| Formula | Symmetry | Functional | Result |
|---|---|---|---|
| Al₂Co₂Ge₂Mn₂Sr | I4mm, #107 | r2SCAN meta-GGA | largest atomic moment 3.47 μB; magnetisation 0.00 T; size of the spin polarisation at Fermi level 0.00 %; lead of parallel spins over the best other order -51 meV per magnetic atom |
| AlF₃ | Pm3̄m, #221 | DD-r²SCANH | excess of the least direct gap over the band gap by DD-r2SCANH 0.79 eV |